Within RPBE on r2SCAN geometries, one impact of a neutral 25 eV Ar atom on initially bare monoclinic HfO2(-111), after adding 10.7 HCl per nm² (incident along the normal, on a line that passes 1.65 Å from Cl 1.4 Å below the top and 0.67 Å from H 4.0 Å below the top, slab at 0 K, at the moment of the greatest force on the projectile) (remark: not checked against measurements; one trajectory, not a mean) is found to have a P.E. w.r.t. the resting slab and a non-interacting projectile of 10.71 eV.